La2YFe3Si6 in C2/m (+1.12% shear strain between [100] and [010]) was studied in PET-OMAD-S (machine-learned potential) (remark: without LO-TO splitting), where its highest optical phonon frequency at Γ equals 392 cm⁻¹.